Calculations on defect complex of Sn_In and H near the interface of amorphous HfO2 on amorphous In3GaZn2O8 (within non-crystalline In3GaZn2O8, 1.5 Å from interface no. 1) with TASK (remark: one site in one model; the same calculation in HSE06 missed its lab check) yield a transition level above valence band of amorphous In3GaZn2O8 (+2/0) of 1.94 eV.

With DFT (r2SCAN), we obtain for V_O–H complex near the a-Al2O3/a-In3GaZn2O8 interface (within non-crystalline Al2O3, 0.4 Å from interface no. 2) (remark: one site in one model; a metastable level in HSE06; the passivant doesn't stay bonded at the defect; includes a wider rearrangement of the stack; the same calculation in HSE06 missed its lab check) a transition level above valence band of amorphous In3GaZn2O8 (+2/+1) of 0.50 eV.